Calculated properties

At the r2SCAN+rVV10 with HSE06 band edges level, a HfS3 (001)/CaCd2P2 (0001) stack shows a valence offset (film less substrate) of -1.89 eV and a conduction offset (film less substrate) of -1.57 eV.
At the r2SCAN+rVV10 with HSE06 band edges level, a SnS2 (0001)/BaTiF6 (11-20) stack shows a valence offset (film less substrate) of 3.33 eV and a conduction offset (film less substrate) of -1.02 eV.
At the r2SCAN+rVV10 with HSE06 band edges level, a SrBi2Ta2O9 (100)/GaAs (100) stack shows a valence offset (film less substrate) of -2.55 eV and a conduction offset (film less substrate) of -0.12 eV.
At the r2SCAN+rVV10 with HSE06 band edges level, a Zn2SiO4 (21-31)/Na3As (0001) stack shows a valence offset (film less substrate) of -3.20 eV and a conduction offset (film less substrate) of 0.93 eV.
According to r2SCAN+rVV10 with dielectric-dependent hybrid r2SCAN band edges, a BeTe (110)/CuInS2 (110) stack, fit 3 (remark: this method missed its lab check) has a valence offset (film less substrate) of 0.02 eV and a conduction offset (film less substrate) of 1.59 eV.
At the r2SCAN+rVV10 with HSE06 band edges level, a La2Hf2O7 (110)/CuInS2 (110) stack shows a valence offset (film less substrate) of -2.70 eV and a conduction offset (film less substrate) of 2.02 eV.
At the r2SCAN+rVV10 with dielectric-dependent hybrid r2SCAN band edges level, a ZnSnP2 (110)/Ga2AsP (112) [zincblende (110)] stack, fit 3 (remark: not checked against measurements) shows a valence offset (film less substrate) of -0.12 eV and a conduction offset (film less substrate) of -0.18 eV.
At the r2SCAN+rVV10 with HSE06 band edges level, a Bi2O2S (021)/Te (10-10) stack shows a valence offset (film less substrate) of -0.89 eV.